decomposition of chemisorbed or physisorbed AlHCl to surface-bound AlH and Cl on Al/Ru-terminated RuAl(110); harmonic transition-state theory on rev-vdW-DF2 (remark: this method missed its lab check on barriers); lg(k_fwd/s⁻¹) at 200 °C: 4.2; lg(k_fwd/s⁻¹) at 300 °C: 5.6; lg(k_fwd/s⁻¹) at 400 °C: 6.6; base-10 logarithm of the per-site reverse rate constant in s⁻¹ at 300 °C and unit coverages: 11.4
Si3≡Si• dangling bond near the HfO2/Si(001) interface, 0.7 Å into the Si from interface 2, the lower (001) face of Si against HfO2, total charge 0, reaction: Si• + H2S → Si-SH + H; RPBE (remark: one path at one site in one model; the released atom ends up bonded, not free; the reactants have a lower arrangement; not checked against measurements); energy of the initial state with respect to the neutral dangling bond plus free H2S: 1.19 eV